First-principles data

## Mn2Cr4CAs in P-3m1
PBEsol+DMFT results
largest local d moment surviving at long times in the paramagnet: 0.589 Bohr magnetons
largest instantaneous d-shell moment m_inst: 2.145 Bohr magnetons
QP mass enhancement: 1.488

## ZrNi4Sb in F-43m, +2.4% biaxial strain in the (001) plane
HSE03 results
calculated bandgap energy: 0.0 eV